DFT results

hydroxylated α-Al2O3(0001) (15.3 bridging OH nm⁻²), reaction O-H* + O-AlH2(NEtMe2)* → (O)2AlH(NEtMe2)* + H2 (later ligand exchange; following O-H* + AlH3(NEtMe2) → O-AlH2(NEtMe2)* + H2; the grafted Al is bonded to one O and one OH of the surface), computational cell spanning 1.37 nm^2 by r2SCAN+rVV10 => H-H distance at the transition state (a bond that the reaction forms) 1.04 Å, O-H distance at the transition state (a bond that the reaction breaks) 1.21 Å, Al-H distance at the transition state (a bond that the reaction breaks) 1.84 Å, lower bound on the transition state's imaginary frequency 982 cm-1